Simulation summary

According to DFT (r2SCAN), HfZrInC (R3m) has an electronic density of states N(E_F) with SO coupling of 0.23 per eV per atom. According to DFT (r2SCAN), Pd5Cu4Ga (P4/mmm) has an electric field gradient V_zz at Ga of -0.75 ×10²¹ V/m², an EFG asymmetry parameter η at the Ga site of 0.00, a magnitude of C_Q(Ga) of 3.08 MHz and a highest pure quadrupole resonance frequency of gallium of 1.54 MHz. According to DFT (r2SCAN), Ba3Zn2Ga3 (No. 12) has an elastic constant C46 of -1.4 GPa. According to DFT (r2SCAN), NaGe3AsP2 (No. 26) has an E_g (r2SCAN, no SOC) of 1.33 eV. According to r2SCAN+U shifted to the HSE06 gap, MnPaNpO6 (C2/c) has a photon energy hν at the 1 per micron onset of direct absorption of 3.04 eV, a calculated optical absorption onset relative to E_g of 0.15 eV, a photon energy hν at the 10 per micron onset of direct absorption of 3.90 eV, a direct absorption coefficient at 589 nm of 0.00 per μm and an ideal solar cell efficiency for a 0.5 μm thick absorber with direct absorption only of 3.6 %. At the DFT (r2SCAN) level, SmZrF7 (No. 4) shows a shear modulus G of 29.5 GPa, a modulus of elasticity in tension of 74.5 GPa, a Poisson ratio (ν) of 0.26, a mass density of 4.27 g/cm³, a bulk modulus under hydrostatic loading of 49.6 GPa and a universal elastic anisotropy index of 3.4. According to DFT (r2SCAN), Au2Zn3Al (No. 63) has a ΔH_f of -0.2 eV atom⁻¹. At the DFT (r2SCAN) level, TiFeCoGa (F-43m) shows a minimum iron–gallium bond distance d_min of 2.49 Å, a minimum titanium–cobalt bond distance d_min of 2.49 Å and a minimum titanium–iron bond distance d_min of 2.49 Å. At the DFT (r2SCAN) level, Th4P3N2 (C2/m) shows an electric field gradient V_zz at N of -0.80 ×10²¹ V/m², an EFG asymmetry parameter η at the N site of 0.43, a magnitude of C_Q(N) of 0.396 MHz and a highest pure quadrupole resonance frequency of nitrogen of 0.339 MHz. According to DFT (r2SCAN), Ta3Nb3Ir2 (No. 25) has a maximum ρλ over the transport axes of 16.7 ×10⁻¹⁶ Ω m². At the DFT (r2SCAN) level, MoAl2 (No. 63) shows a shear modulus G of 109 GPa, a modulus of elasticity in tension of 265 GPa, a Poisson ratio (ν) of 0.22, a mass density of 5.53 g/cm³, a bulk modulus under hydrostatic loading of 156 GPa and a universal elastic anisotropy index of 0.98. According to DFT (r2SCAN), Zr6PtAs2 (No. 189) has a real part of the dielectric constant at a wavelength of 633 nm of -1.5 and an imaginary part of the relative permittivity at 633 nm of 22.